Formula  Space group  Case  measured  Method  Result
hexagonal Sc₂Mn₃Ir  P6₃/mmc, #194  -  -  r2SCAN meta-GGA  cell volume per atom 16 Å³ per atom
hexagonal VMo₃H₄  P6₃/mmc, #194  spin polarization neglected  -  r2SCAN meta-GGA  E_f 0.0 eV atom⁻¹
rhombohedral CrF₃  R3̄c, #167  -  ordered moment 3 μB (rhombohedral VF3 type, for Cr, neutron diffraction)  DFT (PBE)  maximum local magnetic moment 2.33 Bohr magnetons; μ_0M_s 0.00 T; energetic preference for ferromagnetism over the lowest-lying alternative ordering -15.6 meV per magnetic atom
monoclinic SrYMnFeO₆  Pc, #7  -  -  r2SCAN+U  computed energy gap 1.9 eV